compound, symmetry, functional, result
monoclinic ZnSc6Se3S2, "C2/m, No. 12", DFT-r2SCAN, "n(S 3p) per atom summed over filled states 4.8; sulfur 3p band centre (filled states only, Fermi level at zero) -5.45 eV"
Sr7Mn7O20, P2/m, r2SCAN+U, n(Mn 3d) per atom summed over filled states 4.8; occupied Mn 3d band center relative to the valence band maximum -4.03 eV; n(O 2p) per atom summed over filled states 5.1; occupied O 2p band center relative to the valence band maximum -2.52 eV
orthorhombic SrCa7Mg5, "Imm2, No. 44", DFT-r2SCAN, average Sr Bader charge 1.16 e; average Ca Bader charge 0.97 e; average Mg Bader charge -1.59 e
monoclinic Na3LiHf2O6, "C2/m, No. 12", DFT-r2SCAN, electron density-of-states effective mass 1.4 mₑ; electron effective density of states (Nc) at room temperature 4.3e+19 cm^-3; energy separation to the next conduction band 0.47 eV; hole effective mass mh* 2.9 mₑ; hole DOS mass mdh 5.9 mₑ; VB effective density of states at room temperature 3.6e+20 cm^-3
tetragonal La2MgRh4As3, "P-4m2, No. 115", DFT-r2SCAN, Im ε_inter at ħω = 3 eV 13; Im ε_inter at ħω = 5 eV 7.8
cubic LiNbIrIn, "F-43m, No. 216", DFT-r2SCAN, elastic constant C11 234 GPa; elastic constant C12 134 GPa; elastic constant C44 101 GPa
hexagonal WMo3Te2Se6, "P-6m2, No. 187", DFT-HSE06, theoretical minimum direct band gap 1.05 eV; theoretical fundamental gap including spin–orbit effects 0.86 eV; theoretical lowest direct energy gap with spin–orbit effects 0.86 eV
tetragonal Sr5Bi2OS, "P4/mmm, No. 123", r2SCAN+rVV10, energy offset between the first and second valence bands 0.00 eV
PrP5O14, P21/c, DFT-r2SCAN, mean atomic volume 13.1 Å^3/atom
monoclinic AgCu2HS2O10, "C2/m, No. 12", DFT-r2SCAN, E_hull 72 meV/atom; E_coh 3.94 eV per atom; density ρ 4.30 g/cc
monoclinic WNi2Rh6, "C2/m, No. 12", DFT-r2SCAN, average W Bader charge 1.10 e; average Ni Bader charge 0.08 e; average Rh Bader charge -0.21 e
hexagonal Sc7Pd3, "P6_3mc, No. 186", DFT-r2SCAN, μ_0M_s 0.14 T; P(EF) 23 %